Simulation summary

When Ni₃Sn₂Sb₂ (001) (space group C2/m) (t_film = 5.1 Å) is calculated with PET-OMat-S (machine-learned potential), the γ_surf is 0.6 J/m2.